Simulation summary

AlNbO4 (space group No. 31) / LAK (remark: doubtful: it includes the strain energy of another functional's geometry) / ΔH_f: -2.84 eV per atom
Pr3NiGa10 (space group No. 47) / PBE / ΔH_f: -0.56 eV per atom
PtCd4 (space group Ccce) / PET-OMat-S (machine-learned potential) / ΔH_f: -0.12 eV per atom
BaAg2O2 (space group I41/amd) / MACE-MPA-0 (machine-learned potential) / ΔH_f: -1.23 eV per atom
InVSi2S2 (space group No. 99) / PBEsol (remark: doubtful: it includes the strain energy of another functional's geometry) / ΔH_f: -0.28 eV per atom
Hg2MoO4 (space group No. 139) / PBE / ΔH_f: -0.97 eV per atom
brownmillerite-type Sr2MnAlO5 / PBE+U / ΔH_f: -2.90 eV per atom
ordered MoSe1.5Te0.5 (space group No. 156) / PET-OMat-S (machine-learned potential) (remark: doubtful: it includes the strain energy of another functional's geometry) / ΔH_f: -0.55 eV per atom
Pt2NCl (space group P-4m2) / PBEsol / ΔH_f: 0.29 eV per atom
NbMo3C2N2 (space group No. 156) / MACE-MPA-0 (machine-learned potential) / ΔH_f: -0.29 eV per atom
ScSnSe2I (space group I-4m2) / MACE-MPA-0 (machine-learned potential) / ΔH_f: -0.96 eV per atom
Pb2TaTiO6 (space group No. 225) / PBE (remark: doubtful: it includes the strain energy of another functional's geometry) / ΔH_f: -2.19 eV per atom
Co2NiSi6 (space group No. 164) / PBE (remark: doubtful: it includes the strain energy of another functional's geometry) / ΔH_f: -0.43 eV per atom
B3P2Sb (space group No. 36) / LDA (remark: doubtful: it includes the strain energy of another functional's geometry) / ΔH_f: -0.07 eV per atom
LaLuAl2O6 (space group No. 123) / PBE / ΔH_f: -3.19 eV per atom
cristobalite-type AlPO4 (space group No. 82) / MS2 (remark: doubtful: it includes the strain energy of another functional's geometry) / ΔH_f: -2.60 eV per atom; vs measured: AlPO4 (phase not stated): formation enthalpy -1733.8 kJ/mol (single crystal, 298 K)
PbZn2PSb (space group No. 99) / PET-OMAD-S (machine-learned potential) / ΔH_f: 0.08 eV per atom
MnZnC2O6 (space group No. 148) / PBE (remark: doubtful: it includes the strain energy of another functional's geometry) / ΔH_f: -1.41 eV per atom
NbTi3Ge4Si4 (space group No. 5) / PBEsol / ΔH_f: -0.57 eV per atom
NaLiTa2Se6 (space group R32) / LDA (remark: doubtful: it includes the strain energy of another functional's geometry) / ΔH_f: -0.71 eV per atom
AlRe3 (space group No. 166) / BLYP (remark: doubtful: it includes the strain energy of another functional's geometry) / ΔH_f: 0.11 eV per atom
Nb3VC2N2 (space group No. 160) / PET-OMAD-S (machine-learned potential) / ΔH_f: -0.87 eV per atom
ordered In1.5Al0.5O3 (space group No. 8) / LDA (remark: doubtful: it includes the strain energy of another functional's geometry) / ΔH_f: -2.14 eV per atom
MgGe2Sn3O6 (space group No. 99) / rev-vdW-DF2 / ΔH_f: -1.52 eV per atom